First-principles data

Ti5Si3 [P63/mcm], 0.2 at.% excess Si | PBEsol + dilute-defect thermodynamics (remark: the same calculation in r2SCAN missed its lab check on diffusion in compounds) | effective activation energy at 300 °C of diffusion by the Ti vacancy, formation plus migration (in the basal plane): 5.03 eV | effective activation energy at 300 °C of diffusion by the divacancy, formation plus migration (in the basal plane): 6.87 eV
TiSi2 [Cmcm], 0.2 at.% excess Si | r2SCAN + dilute-defect thermodynamics (remark: this method missed its lab check on diffusion in compounds; a lower path may exist) | effective activation energy at 300 °C of diffusion by the Ti vacancy, formation plus migration (along a): 4.23 eV | effective activation energy at 300 °C of diffusion by the divacancy, formation plus migration (along a): 3.73 eV | effective activation energy at 300 °C of diffusion by the Ti interstitial, formation plus migration (along a): 8.11 eV
Al-Ti compound Al2Ti [Cmmm, orthorhombic], 0.2 atomic percent excess titanium, in the setting with a shorter than b | PBEsol + dilute-defect thermodynamics (remark: the same calculation in r2SCAN missed its lab check on diffusion in compounds; a lower path may exist) | effective activation energy at 300 °C of diffusion by the Ti vacancy, formation plus migration (along c): 5.31 eV | effective activation energy at 300 °C of diffusion by the divacancy, formation plus migration (along c): 5.09 eV